Calculated properties

Calculations on the reaction Ir(CH2CHCHCH2)(Cp)* + O* → Ir(CH2CHCHCH)(Cp)* + OH* on Ir(100) with harmonic transition-state theory on RPBE//rev-vdW-DF2 (remark: the path may rise further; a lower path, on which other bonds change too, may exist; only an estimate, as no saddle converged) yield a log10(k_f/s⁻¹) at 200 °C, per site at unit coverages of 7.8, a log10(k_f/s⁻¹) at 300 °C, per site at unit coverages of 8.6, a log10(k_f/s⁻¹) at 400 °C, per site at unit coverages of 9.1 and a lg(k_rev/s⁻¹) at 300 °C, site-normalised, unit coverages of -18.5. Calculations on the reaction TaCp(NH)* → TaCpN* + H* on N-terminated ε-TaN(10-11) with harmonic transition-state theory on RPBE//rev-vdW-DF2 (remark: the barrier may be too low, as DFT didn't follow the whole path) yield a base-10 logarithm of the forward reaction rate constant in s⁻¹ at 200 °C of 6.8, a base-10 logarithm of the forward reaction rate constant in s⁻¹ at 300 °C of 7.9, a base-10 logarithm of the forward reaction rate constant in s⁻¹ at 400 °C of 8.7 and a lg(k_rev/s⁻¹) at 300 °C, site-normalised, unit coverages of 1.5. With harmonic transition-state theory on optB88-vdW//rev-vdW-DF2, we obtain for the reaction HfCp2Cl2* → Hf(cyclo[CCHCHCHCH])CpCl2* + H* on Hf/N-terminated HfN(100) (remark: the same calculation in rev-vdW-DF2 missed its lab check on barriers; the barrier may be too low, as DFT didn't follow the whole path) a base-10 logarithm of the forward reaction rate constant in s⁻¹ at 200 °C of 9.8, a base-10 logarithm of the forward reaction rate constant in s⁻¹ at 300 °C of 10.1, a base-10 logarithm of the forward reaction rate constant in s⁻¹ at 400 °C of 10.4, a lg(k_rev/s⁻¹) at 300 °C, site-normalised, unit coverages of -6.6 and a log10 of the reactive uptake coefficient per gas-surface collision at T = 300 °C of 0.0. Calculations on the reaction HCHO* → HCO* + H* on Mo(110) precovered with 2.3 acac per nm² (1.75 nm² cell, acac: acetylacetonate) with harmonic transition-state theory on RPBE//rev-vdW-DF2 (remark: the layer has a lower arrangement that the search missed) yield a base-10 logarithm of the forward reaction rate constant in s⁻¹ at 200 °C of 13.0, a base-10 logarithm of the forward reaction rate constant in s⁻¹ at 300 °C of 13.1 and a base-10 logarithm of the forward reaction rate constant in s⁻¹ at 400 °C of 13.1. Calculations on Ni(N,N,N',N'-tetramethylethylenediamine)Cl₂* + AlCl₃* → Ni(N,N,N',N'-tetramethylethylenediamine)Cl* + AlCl₄* on Al-terminated NiAl(100) (tmeda: tetramethylethylenediamine) with harmonic transition-state theory on rev-vdW-DF2 (remark: this method missed its lab check on barriers) yield a log10(k_f/s⁻¹) at 200 °C, per site at unit coverages of 10.0, a log10(k_f/s⁻¹) at 300 °C, per site at unit coverages of 10.4, a log10(k_f/s⁻¹) at 400 °C, per site at unit coverages of 10.7 and a lg(k_rev/s⁻¹) at 300 °C, site-normalised, unit coverages of 11.4. Calculations on the reaction Rh(cyclo[CH2CHCHCHCHCH])(MeCp)* → Rh(MeCp)* + cyclo[CH2CHCHCHCHCH]* on Rh(100) with harmonic transition-state theory on optB88-vdW//rev-vdW-DF2 (remark: the same calculation in rev-vdW-DF2 missed its lab check on barriers; a bond is so stretched that an adsorbate may be little more than its pieces; the barrier may be too low, as DFT didn't follow the whole path) yield a base-10 logarithm of the forward reaction rate constant in s⁻¹ at 200 °C of 8.5, a base-10 logarithm of the forward reaction rate constant in s⁻¹ at 300 °C of 9.2 and a base-10 logarithm of the forward reaction rate constant in s⁻¹ at 400 °C of 9.7. Calculations on the reaction Ni(tmeda)Cl2* + Si* → Ni(tmeda)Cl* + SiCl* on Ni/Si-terminated NiSi(111) precovered with 2.6 Si per nm² (1.54 nm² cell, tmeda: tetramethylethylenediamine) with harmonic transition-state theory on RPBE//rev-vdW-DF2 (remark: an adsorbed state may be short-lived; may be too fast, as any rise to the separated fragments isn't counted; further bonds break past the saddle) yield a log10(k_f/s⁻¹) at 200 °C, per site at unit coverages of 6.5, a log10(k_f/s⁻¹) at 300 °C, per site at unit coverages of 7.6 and a log10(k_f/s⁻¹) at 400 °C, per site at unit coverages of 8.4. Calculations on the surface reaction NiN(ads) → Ni(ads) + N(ads) on Al-terminated Ni₂Al₃(101̄1) with harmonic transition-state theory on r2SCAN+rVV10//rev-vdW-DF2 (remark: the same calculation in rev-vdW-DF2 missed its lab check on barriers; the saddle has no imaginary mode on a rigid slab; the saddle is mainly another motion than the bond's breaking) yield a base-10 logarithm of the forward reaction rate constant in s⁻¹ at 200 °C of 12.2, a base-10 logarithm of the forward reaction rate constant in s⁻¹ at 300 °C of 12.3, a base-10 logarithm of the forward reaction rate constant in s⁻¹ at 400 °C of 12.3 and a lg(k_rev/s⁻¹) at 300 °C, site-normalised, unit coverages of -3.6. With harmonic transition-state theory on optB88-vdW//rev-vdW-DF2, we obtain for the surface reaction SiH₂I₂_ad → SiHI₂_ad + H_ad on Si-terminated CoSi₂(111) in the presence of 6.3 coadsorbed I per nm² (1.12 nm² of surface per periodic cell) (remark: the same calculation in rev-vdW-DF2 missed its lab check on clean surfaces' barriers; the layer has a lower arrangement that the search missed) a base-10 logarithm of the forward reaction rate constant in s⁻¹ at 200 °C of 3.4, a base-10 logarithm of the forward reaction rate constant in s⁻¹ at 300 °C of 5.1, a base-10 logarithm of the forward reaction rate constant in s⁻¹ at 400 °C of 6.4 and a base-10 logarithm of the reaction probability per incident gas molecule at 300 °C, if not blocked by the layer of -6.8. With harmonic transition-state theory on RPBE//rev-vdW-DF2, we obtain for the reaction Cu(P(CH3)3)(acac)* → Cu(CH3C(O)CHC(CH2)O)(P(CH3)3)* + H* on Al/Cu-terminated θ-CuAl2(101) (acac: acetylacetonate) (remark: only an estimate, as no saddle converged) a base-10 logarithm of the forward reaction rate constant in s⁻¹ at 200 °C of 2.6, a base-10 logarithm of the forward reaction rate constant in s⁻¹ at 300 °C of 4.3, a base-10 logarithm of the forward reaction rate constant in s⁻¹ at 400 °C of 5.5, a lg(k_rev/s⁻¹) at 300 °C, site-normalised, unit coverages of 6.3 and a log10 of the reactive uptake coefficient per gas-surface collision at T = 300 °C of -7.2. Calculations on the reaction Ru(Me-amd)* + H* → Ru* + HMe-amd* on Al/Ru-terminated RuAl(110) (HMe-amd: N,N'-dimethylacetamidine, Me-amd: N,N'-dimethylacetamidinate) with harmonic transition-state theory on optB88-vdW//rev-vdW-DF2 (remark: the same calculation in rev-vdW-DF2 missed its lab check on barriers; the saddle is only one stage's, and another may be higher; DFT didn't follow the whole path) yield a log10(k_f/s⁻¹) at 200 °C, per site at unit coverages of -8.3, a log10(k_f/s⁻¹) at 300 °C, per site at unit coverages of -4.9, a log10(k_f/s⁻¹) at 400 °C, per site at unit coverages of -2.5 and a lg(k_rev/s⁻¹) at 300 °C, site-normalised, unit coverages of 3.3. Calculations on the reaction Cu(hfac)2* → Cu(CF3C(O)CC(CF3)O)(hfac)* + H* on Al/Cu-terminated η2-CuAl(001) (axes b < c < a) (hfac: hexafluoroacetylacetonate) with harmonic transition-state theory on r2SCAN+rVV10//rev-vdW-DF2 (remark: the same calculation in rev-vdW-DF2 missed its lab check on barriers; it probably has a faster way to split; only an estimate, as no saddle converged; further bonds break past the saddle) yield a base-10 logarithm of the forward reaction rate constant in s⁻¹ at 200 °C of 2.4, a base-10 logarithm of the forward reaction rate constant in s⁻¹ at 300 °C of 4.2, a base-10 logarithm of the forward reaction rate constant in s⁻¹ at 400 °C of 5.6, a lg(k_rev/s⁻¹) at 300 °C, site-normalised, unit coverages of 2.8 and a log10 of the reactive uptake coefficient per gas-surface collision at T = 300 °C of 0.0. Calculations on the reaction Co(Me-amd)2* → Co(CH3NC(CH3)NCH2)(Me-amd)* + H* on Co/Si-terminated CoSi(100) precovered with 20.5 Co per nm² (1.56 nm² cell, Me-amd: N,N'-dimethylacetamidinate) with harmonic transition-state theory on optB88-vdW//rev-vdW-DF2 (remark: the same calculation in rev-vdW-DF2 missed its lab check on clean surfaces' barriers; may be too fast, as any rise to the separated fragments isn't counted) yield a base-10 logarithm of the forward reaction rate constant in s⁻¹ at 200 °C of 4.4, a base-10 logarithm of the forward reaction rate constant in s⁻¹ at 300 °C of 5.8, a base-10 logarithm of the forward reaction rate constant in s⁻¹ at 400 °C of 6.8 and a log10 of the reactive uptake coefficient per gas-surface collision at T = 300 °C of 0.0. With harmonic transition-state theory on optB88-vdW//rev-vdW-DF2, we obtain for the reaction Ru(acac)3* → Ru(acac)2* + acac* on Ru(101̄5) precovered with 1.2 acac per nm² (1.69 nm² cell, acac: acetylacetonate) (remark: the same calculation in rev-vdW-DF2 missed its lab check on clean surfaces' barriers; the barrier may be far too high, as the path may not begin at the reactant's lowest pose; may be too fast, as any rise to the separated fragments isn't counted) a base-10 logarithm of the forward reaction rate constant in s⁻¹ at 200 °C of 8.8, a base-10 logarithm of the forward reaction rate constant in s⁻¹ at 300 °C of 9.7, a base-10 logarithm of the forward reaction rate constant in s⁻¹ at 400 °C of 10.3 and a base-10 logarithm of the reaction probability per incident gas molecule at 300 °C, if not blocked by the layer of 0.0. With harmonic transition-state theory on r2SCAN+rVV10//rev-vdW-DF2, we obtain for the reaction ZrCp2Cl2* + AlH3* → ZrCp2Cl* + AlH3Cl* on Al-terminated D023-ZrAl3(110) (remark: the same calculation in rev-vdW-DF2 missed its lab check on barriers) a log10(k_f/s⁻¹) at 200 °C, per site at unit coverages of 5.5, a log10(k_f/s⁻¹) at 300 °C, per site at unit coverages of 6.5, a log10(k_f/s⁻¹) at 400 °C, per site at unit coverages of 7.3 and a lg(k_rev/s⁻¹) at 300 °C, site-normalised, unit coverages of 5.6. Calculations on the dissociation of adsorbed PH₂ into adsorbed PH and H on Mo/Si-terminated tetragonal MoSi₂(110) with harmonic transition-state theory on optB88-vdW//rev-vdW-DF2 (remark: the same calculation in rev-vdW-DF2 missed its lab check on barriers; the saddle is mainly another motion than the bond's breaking) yield a base-10 logarithm of the forward reaction rate constant in s⁻¹ at 200 °C of 7.6, a base-10 logarithm of the forward reaction rate constant in s⁻¹ at 300 °C of 8.7, a base-10 logarithm of the forward reaction rate constant in s⁻¹ at 400 °C of 9.5 and a lg(k_rev/s⁻¹) at 300 °C, site-normalised, unit coverages of 5.1.